Calculated properties

According to r2SCAN+rVV10, a slab model of the orthorhombic Pca21 HfO<sub>2</sub> (111) surface (free-standing, 8 cation layers) (polar axis c, with 4 × (O replaced by 2 F) on each face per 45 Å² cell) (remark: not checked against measurements) has a Δd_1,2/d<sub>bulk</sub> (cation layers counted from the positive-polarization face) of 8.3 %, a Δd_2,3/d<sub>bulk</sub> (cation layers counted from the positive-polarization face) of 0.1 %, a Δd_3,4/d<sub>bulk</sub> (cation layers counted from the positive-polarization face) of 0.5 %, a Δd_4,5/d<sub>bulk</sub> (cation layers counted from the positive-polarization face) of 0.6 %, a Δd_5,6/d<sub>bulk</sub> (cation layers counted from the positive-polarization face) of 0.5 % and a Δd_6,7/d<sub>bulk</sub> (cation layers counted from the positive-polarization face) of -0.2 %. According to r2SCAN+rVV10, a free-standing (110) slab of monoclinic (P21/c) Hf<sub>0.5</sub>Zr<sub>0.5</sub>O<sub>2</sub> with 8 cation layers (Hf and Zr in alternate planes, at -3% biaxial strain, bare) (remark: this method missed its lab check) has an interlayer relaxation between cation layers 1 and 2 relative to the bulk (numbered from the surface with the higher vacuum level) of -15.2 %, an interlayer relaxation between cation layers 2 and 3 relative to the bulk (numbered from the surface with the higher vacuum level) of 7.4 %, an interlayer relaxation between cation layers 3 and 4 relative to the bulk (numbered from the surface with the higher vacuum level) of -4.9 %, an interlayer relaxation between cation layers 4 and 5 relative to the bulk (numbered from the surface with the higher vacuum level) of 2.8 %, an interlayer relaxation between cation layers 5 and 6 relative to the bulk (numbered from the surface with the higher vacuum level) of -4.9 % and an interlayer relaxation between cation layers 6 and 7 relative to the bulk (numbered from the surface with the higher vacuum level) of 7.2 %. At the r2SCAN+rVV10 level, a free-standing (001) slab of monoclinic (P21/c) ZrO<sub>2</sub> with 6 cation layers (with 3 H2O taken up on each face per 27 Å² cell) (remark: not checked against measurements; some molecules are loosely bound and turn easily; sensitive to the arrangement of H) shows an interlayer relaxation between cation layers 1 and 2 relative to the bulk (numbered from the surface with the higher vacuum level) of 0.9 %, an interlayer relaxation between cation layers 2 and 3 relative to the bulk (numbered from the surface with the higher vacuum level) of 0.0 %, an interlayer relaxation between cation layers 3 and 4 relative to the bulk (numbered from the surface with the higher vacuum level) of -0.1 %, an interlayer relaxation between cation layers 4 and 5 relative to the bulk (numbered from the surface with the higher vacuum level) of -0.9 % and an interlayer relaxation between cation layers 5 and 6 relative to the bulk (numbered from the surface with the higher vacuum level) of -1.4 %. At the r2SCAN+rVV10 level, a free-standing (11-20) film of 10 cation layers cut from wurtzite (P63mc) GaN (in-plane lattice relaxed, with areas as cut, bare) (remark: this method missed its lab check) shows a Δd_1,2/d<sub>bulk</sub> (cation layers counted from the surface, average of both surfaces) of -16.4 %, a Δd_2,3/d<sub>bulk</sub> (cation layers counted from the surface, average of both surfaces) of 4.0 %, a Δd_3,4/d<sub>bulk</sub> (cation layers counted from the surface, average of both surfaces) of -1.4 %, a Δd_4,5/d<sub>bulk</sub> (cation layers counted from the surface, average of both surfaces) of 0.2 % and a Δd_5,6/d<sub>bulk</sub> (cation layers counted from the surface, average of both surfaces) of -0.5 %.